First-principles data

We ran GGA-PBEsol on Sc7Ge2Te2 in Imm2, No. 44 and found that its volume is 21.6 Å³ per atom.
When CaZnSi in P6_3/mmc, No. 194 is calculated with r²SCAN, the volume is 21.3 Å³ per atom.